Calculated properties

At the r²SCAN level, NaCl-type zirconium monoboride (ISPIN = 1) shows an atomic volume of 14.8 Å³/atom. According to r2SCAN+rVV10, Na₃GaSe₃ (P2₁/c) has a formation enthalpy of -1.14 eV per atom. At the r²SCAN level, SmCuSb₂ (P4/nmm) shows a density of 8.08 g cm⁻³, an energy relative to competing phases of -8 meV per atom and a DOS(E_F) of 0.29 per eV per atom. At the GGA-PBEsol level, ZrCu₄Ag (110) (F-43m) shows a γ_surf of 1.99 J m-2. According to HSE06 with spin-orbit coupling where it matters, at 300 K, TlSe-type thallium indium ditelluride has a valence-band DOS effective mass m_d* from HSE06 of 0.50 mₑ. At the r²SCAN level, Sr₇MnRh₈Te₈O₄₈ (C2) shows a B_0 of 104 GPa. According to r²SCAN, TaNb₂C₂ (Immm) has a γ (most stable face and termination, C-rich limit) of 2.24 J m-2 and a C-rich-limit work function ϕ of the energetically favoured termination of the easiest-to-form face of 4.04 eV. According to r²SCAN, LiCa₂FeN₂ (101) (P4₂/mnm) (remark: may be polar) has a γ_surf of 1.12 J m-2. According to r²SCAN, the (100) surface of Zr2TiAl (Fm-3m) has a γ_surf of 1.74 J m-2. According to r2SCAN+U+rVV10, Mn₇As₁₀O₁₈Br₈ (P-1) has a formation enthalpy of -1.43 eV per atom. At the r²SCAN level, orthoenstatite magnesium metasilicate (011) shows a γ_surf of 1.36 J m-2. At the r²SCAN level, Hf₂MoC₃ (P-3m1) shows a rigidity modulus of 207 GPa and a Young's modulus of 499 GPa. According to r²SCAN, YCu₂ (Imma) has a density of 6.77 g cm⁻³, an energy relative to competing phases of -17 meV per atom, a cohesive energy (E_coh) of 4.22 eV per atom and a DOS(E_F) of 0.60 per eV per atom. According to r2SCAN+rVV10, K2NiF4-type barium orthostannate (100) has a depth of the valence band maximum below the vacuum level in semilocal DFT of 4.64 eV and a semi-local DFT electron affinity (EA) of 1.13 eV. At the RPA, on RPBE's structures level, Cu3Au-type Pt₃Cd (111) shows an E_ads(H) from the RPA of -0.58 eV, an adsorption energy of CO in the random phase approximation of -1.43 eV and a RPA relative adsorption energy E_ad(H) − E_ad(CO) of 0.86 eV. According to r²SCAN, Li₃Rh₂Ga (Fddd) has an atomic volume of 13.1 Å³/atom. According to r²SCAN, the (10-1) surface of Ba6Sb3O2 (C2/m) has a γ_surf of 0.36 J m-2. According to RPBE, Hf₃SiN (130) (Cmcm) has a RPBE ΔE_ads(*H) of -1.24 eV. According to r²SCAN, CoNiAs (P-62m) has a density of 8.98 g cm⁻³, a cohesive energy (E_coh) of 4.23 eV per atom and a DOS(E_F) of 0.314 per eV per atom. At the r²SCAN level, C40 NbSi2 (P6422) (elements: metals) shows a minimum anti-site pair energy of 4.74 eV. At the r²SCAN level, InGa₃As₄ (001) (I-42m) shows a γ_surf of 0.86 J m-2. According to DD-RSH-CAM with spin-orbit coupling, wolframite InTaO4 (P2/c) has a calculated bandgap difference (lowest direct − fundamental, DD-RSH-CAM) of 0.16 eV. According to r²SCAN, K₄TeO₅ (210) (P4₂/mnm) has a γ_surf of 0.43 J m-2. At the HSE level, InAl₂As₃ (Cc) shows a valence band complexity factor N_v*K* from HSE06 of 1.5, a minimum effective mass of holes over all directions at the HSE06 level of 0.44 mₑ, a HSE06 hole effective mass along the heaviest direction of 0.66 mₑ, a smallest HSE06 direct gap between the top two valence bands near the band edge of 0.02 eV, an assured N_v*K* for holes (HSE06) of 1.5 and an assured hole DOS mass m_dh calculated with the HSE06 hybrid functional of 0.69 mₑ.